{"compound": "O diffusion into the Al/Rh-terminated RhAl(110) surface", "system": "the most weakly bound atom of an adsorbed layer of 5.3 O atoms/nm² (4 per cell), with the others left on the surface, from its most stable site on the surface to that up to 2.15 Å deep", "method": "r2SCAN+rVV10 + harmonic transition-state theory on rescaled rev-vdW-DF2 geometries and vibrations", "remark": "not checked against measurements", "log10 of the rate coefficient in 1/s at 200 °C": -13.5, "log10 of the rate coefficient in 1/s at 300 °C": -8.9, "log10 of the rate coefficient in 1/s at 400 °C": -5.7}
{"compound": "ZrO2:(Al,F) in the polar Pca2₁ phase, 3.12% cation-site Al and 1.56% anion-site F", "system": "stress-free, one quasi-random Zr31AlO63F cell, uniform polarization reversal with oxygen crossing the cation planes, through Pbcm", "method": "DFT (PBEsol)", "remark": "not checked against measurements", "polarisation switching barrier [meV per formula unit]": 128.9, "energy difference between the reversed and initial states at fixed dopant positions [meV per formula unit]": 0.1, "half of the polarisation reversal 2P_s along the c-axis [μC/cm2]": 68.5}
{"compound": "beta-Ga2O3", "space_group": "C2/m", "system": "C on O's site next to N on O's site, charge +1, on the O site with 3 Ga at 1.84 to 1.94 Å, atom: Ga with 3 O at 1.82 to 1.88 Å and 1 C at 1.96 Å, 2.0 Å from the defect", "method": "PBEsol ΔSCF on r2SCAN geometries", "remark": "such values missed their lab check, which had only other elements", "Ga 2p binding energy shift with respect to the corresponding site in the pristine bulk [eV]": -0.11, "Ga 2p core-level binding energy shift relative to the average over Ga sites in the perfect crystal [eV]": -0.04}
{"compound": "Pca2_1 ZrO2 (101) slab in vacuum (8 cation layers)", "system": "polar axis c, 1×2 cell, with 3 × (F⁻ added on the positive face and O replaced by F on the negative face) per 74 Å² cell", "method": "r2SCAN+rVV10", "remark": "not checked against measurements", "mean cation–O bond length for 3-coordinate O on the positively polarized surface [Å]": 2.15, "average Bader charge of 3-fold coordinated O on the positive polar surface [e]": -1.31}
{"compound": "sinoite (disilicon dinitride oxide)", "system": "nitrogen vacancy, charge +1, atom: N with 3 Si at 1.70 to 1.75 Å, 2.7 Å from the defect", "method": "HSE06 ΔSCF on r2SCAN geometries", "remark": "such values missed their lab check", "ΔE_B(N 1s) relative to the perfect crystal [eV]": 0.87}
{"compound": "amorphous SiO2 with 4.1 OH per nm²", "system": "bis(cyclopentadienyl)dihydridomolybdenum adsorbed, 1.45 nm² cell, gas at 10 Pa", "method": "transition-state theory on rev-vdW-DF2//r2SCAN+rVV10", "remark": "not checked against measurements; one patch of a glass that a learned potential made; the slab has a lower form", "log10 θ_eq of the intact molecule at 250 °C, neglecting reactions": -3.2}
{"compound": "amorphous In-Ga oxide (In:Ga = 3:1)", "system": "In atom (bonded to 6 O; 3.85 Å from the defect) at an O vacancy holding one H (charge -1; as H on metal; the missing O was bonded to 4 In; nearest metals Ga at 1.6 Å, In at 2.2 Å, In at 2.3 Å, In at 2.6 Å and In at 3.7 Å)", "method": "r2SCAN meta-GGA", "remark": "such values missed their lab check, which had only other elements; a learned potential made the glass; it may ionize in a larger cell; metals trap two of the electrons, and in HSE06 such forms are almost never as stable as charge +1", "¹¹⁵In C_Q [MHz]": -211, "electric-field-gradient (EFG) asymmetry η": 0.52}
{"compound": "amorphous ternary oxide containing indium and zinc in a mole ratio of 1 to 1", "system": "O atom (neighbours Zn at 2.08 Å (which has 4 O), In at 2.11 Å (5 O), In at 2.23 Å (6 O), In at 2.25 Å (5 O)), defect-free, quenched sample 2, 1 eV broadening, energy scale calibrated to ZnO's measured peak", "method": "r2SCAN with a full core hole", "remark": "not checked against measurements; a learned potential made the glass", "O K-edge absorption cross section at the 1st of 3 peaks [Mb]": 0.92, "O K-edge XAS intensity at the top of peak 2 of 3 (as a cross section) [Mb]": 0.76, "photoabsorption cross-section σ at the 3rd of 3 O K-edge peaks [Mb]": 0.45}
{"compound": "tetragonal BaTiO3", "space_group": "P4mm", "system": "Ge on Ti's site", "method": "DD-RSH-CAM", "remark": "the perfect host is probably unstable at 0 K; this charge state isn't settled", "distance between Ge and its nearest neighbor O in the +2 charge state [Å]": 1.75, "Ge dopant offset from the lattice site at q = +2 [Å]": 0.46, "distance between Ge and its nearest neighbor O in the +1 charge state [Å]": 1.80, "Ge dopant offset from the lattice site at q = +1 [Å]": 0.25, "distance between Ge and its nearest neighbor O in the 0 charge state [Å]": 1.81, "Ge dopant offset from the lattice site at q = 0 [Å]": 0.11}
{"compound": "gas-phase dissociation HfH(NMe2)⁻ → HfH⁻ + NMe2", "method": "ωB97M-V//ωB97X-D3(BJ)", "remark": "not checked against measurements", "reaction energy for dissociation at 0 K [eV]": 3.94}
{"compound": "ring opening of adsorbed cyclo[C(CHC)CCCHCHCH] to CCHCHCHC(C)CHC* on Ru(0001)", "method": "rev-vdW-DF2", "remark": "not checked against measurements", "reaction energy with each species adsorbed separately [eV]": -0.30}
{"compound": "supported Cu_5 cluster on bare m-HfO2(-111)", "method": "r2SCAN+rVV10", "remark": "this method missed its lab check; reactions weren't searched for, so a lower one may exist", "ΔE (surface-bond-breaking vs lowest-energy intact configuration) [eV]": -0.03}